Computed values

- ZnCdSeTe (space group R3m), (11-20) facet, 6.5 Å film: r2SCAN ionization potential (IP) 5.68 eV
- WMoS2Te2 (space group Pm), Sb substituting for S (site 4 of 4), 12.5% Sb: PBE+D3(BJ) density of states within about 0.4 eV of the Fermi energy 0.316 states/eV per atom
- MoSeTe (space group R3m), sheet, 2 layers: rSCAN (remark: doubtful) EA 4.83 eV
- FeCo2Ni (space group P3m1), neutral Co vacancy (next to 9 Co and 3 Fe), 36-atom cell: PBEsol density of states within about 0.4 eV of the Fermi energy 1.097 states/eV per atom, spin polarization near the Fermi level -39.56 %, total magnetic moment per cell 55.05 Bohr magnetons, max. atomic spin moment m$_s$ 2.354 Bohr magnetons
- SrNaP (space group P-62m): PBE0@PBE calculated energy band gap 2.81 eV
- L12 FePd$_3$, (111) facet, 11.0 Å film: LDA calculated energy band gap 0.00 eV; vs experiment: bulk FePd3 (Pm-3m): band gap 0 eV (a metal, no gap)
- double perovskite BYNO, (110) facet, 6.0 Å film: r2SCAN EA 2.43 eV
- Co (cobalt), thin (110)-oriented layer, about 8 Å thick, with Ir for the outermost Co: r2SCAN WF 5.15 eV